{"formula": "tetragonal NiPtW", "sg": "I4mm", "xc": "DFT (r2SCAN)", "volume [Å³ per atom]": 13.8}
{"formula": "rhombohedral Ag3Au2", "sg": "R-3m", "xc": "PET-MAD-S 1.6 (machine-learned potential)", "volume [Å³ per atom]": 17.5}
{"formula": "AgSnGeSe4", "sg": "C2", "xc": "HSE12", "volume [Å³ per atom]": 30.2}
{"formula": "monoclinic Co3Fe2Sb4", "sg": "Cm", "xc": "DFT (PBEsol)", "volume [Å³ per atom]": 16.7}